Q: What does r²SCAN give for Y3AlN (yttrium aluminum nitride) (space group Pm-3m)?
A: The bulk modulus is 94 GPa.

Q: What does MACE-MPA-0 (machine-learned potential) give for Ni3Cu2Co2 (space group C2/m)?
A: The bulk modulus is 185 GPa.

Q: What does rigid-ion Morse (force field) give for Mg2ZnO3 (magnesium zinc oxide) (space group P-3m1)?
A: The bulk modulus is 175 GPa.

Q: What does PET-OMat-S (machine-learned potential) give for Fe4Pt3Mn intermetallic (space group C2/m)?
A: The bulk modulus is 107 GPa.

Task: estimate the MACE-MPA-0 (machine-learned potential) result for Rb2Ag2HfSe4 (rubidium silver hafnium selenide) (space group C222) (on the lattice of Rb2Ag2HfS4).
Answer: bulk modulus 25 GPa

Q: What does HISS give for LiAgIn2Se4 (lithium silver indium selenide) (space group I-4)?
A: The bulk modulus is 42 GPa.

Q: What does GGA-PBEsol give for Mn4C3O (space group Cmmm)?
A: The bulk modulus is 263 GPa.

Q: What does GGA-PBEsol give for VPd (space group P4/mmm)?
A: The bulk modulus is 222 GPa.

Q: What does PET-OMAD-S (machine-learned potential) give for TaSi3CGe3 (space group P3m1)?
A: The bulk modulus is 101 GPa.

Q: What does GGA-PBEsol give for CuAuInSn2 intermetallic (space group P3m1)?
A: The bulk modulus is 64 GPa.

Task: estimate the r²SCAN result for Pb2SrTe2Se (space group Immm).
Answer: bulk modulus 42 GPa

Task: estimate the MACE-MPA-0 (machine-learned potential) result for TiZnGa intermetallic (space group P6_3/mmc).
Answer: bulk modulus 114 GPa

Task: estimate the PET-OMAD-S (machine-learned potential) result for B5AlN4P2 (space group R3).
Answer: bulk modulus 167 GPa

Q: What does SevenNet-0+D3(BJ) (machine-learned potential) give for Na2SrBe2F8 (sodium strontium beryllium fluoride) (space group R-3m)?
A: The bulk modulus is 54 GPa.

Task: estimate the PET-OMat-S (machine-learned potential) result for Cu3Au3P2S8 (space group P1).
Answer: bulk modulus 34 GPa

Q: What does MACE-MPA-0 (machine-learned potential) give for NaAu5Zn (space group I-4m2)?
A: The bulk modulus is 88 GPa.

Task: estimate the MACE-MPA-0 (machine-learned potential) result for MnCo3Pd intermetallic (space group Imm2).
Answer: bulk modulus 125 GPa

Task: estimate the SevenNet-l3i5 (machine-learned potential) result for Hf4Fe3Pt (space group Pmmm).
Answer: bulk modulus 169 GPa

Q: What does GGA-PBEsol give for Sr4PBr5 (space group C2/m)?
A: The bulk modulus is 18 GPa.

Task: estimate the SevenNet-0 (machine-learned potential) result for FeCuNi5 (space group Imm2).
Answer: bulk modulus 188 GPa

Q: What does r²SCAN give for MgBa2Se2F2 (space group P-4m2) (on the lattice of Ba2CdSe2F2)?
A: The bulk modulus is 45 GPa.

Q: What does BLYP give for SnHg3S4 (tin mercury sulfide) (space group P-43m)?
A: The bulk modulus is 37 GPa.

Task: estimate the GGA-PBEsol result for Fr2NaLiS2 (francium sodium lithium sulfide) (space group P-4m2).
Answer: bulk modulus 23 GPa

Task: estimate the r²SCAN result for TaCu intermetallic (space group Cmcm).
Answer: bulk modulus 187 GPa